Calculations on PtCu₂Al (R3̄m) with GGA-PBE yield a density of states within about 0.2 eV of the Fermi level of 0.288 states/eV per atom.
With PBE+SOC, we obtain for Mo₄Se₇Te (Pm) (+4.5% biaxial strain in the (001) plane) a calculated smallest direct gap of 0.668 eV.